DFT results

ReOsAl in No. 107; DFT (r2SCAN); volume 14 Å³ per atom
Mn₇FeO₁₆(NO₂) in No. 1; r2SCAN+U; volume 10 Å³ per atom
NaCaIn₂S₄ in No. 74; DFT (r2SCAN); volume 22 Å³ per atom
PbBi₃Te₂ in No. 164; r2SCAN+rVV10; volume 34 Å³ per atom